We ran HSE on Zn4SeS2Te (Cm) (remark: doubtful: it includes the strain energy of another functional's geometry) and found that its enthalpy of mixing ΔH_mix from the Cm end members Zn₄S₃Te and Zn₄Se₃Te is 7.781 meV/atom.